We ran r²SCAN+SOC on Sr$_{2}$ZnGa$_{4}$Al$_{3}$ in P-4m2, #115 and found that its DOS near E$_{F}$ (about ±0.4 eV) is 0.234 states/eV per atom.